First-principles data

At the RPBE//rev-vdW-DF2 level, the reaction Al(N(CH3)2)3* + NiCl2* → Al(N(CH3)2)3Cl* + NiCl* on Al-terminated Ni2Al3(10-11) shows an activation energy relative to the separately adsorbed reactants of 1.43 eV.
At the rev-vdW-DF2 level, the reaction NH* + O* → OH* + N* on Al/Cu-terminated η2-CuAl(001) (axes b < c < a) (remark: this method missed its lab check) shows an activation energy relative to the separately adsorbed reactants of 1.40 eV.